4H-carborundum in No. 186, Ti on the C site, 4H crystal, +2 charged defects at 1E20 cm^-3, Ti relaxes away from the C h-site, interstitial-like with an adjacent vacancy, no scattering by free electrons or holes, direction-averaged
functional: r²SCAN + T-matrix and Boltzmann transport
remark: this method missed its lab check on dopants that give free carriers; the defect's scattering is probably a little low
suppression of the phonon thermal conductivity at room temperature: 63 %
excess thermal resistivity at room temperature: 4.0 m K/kW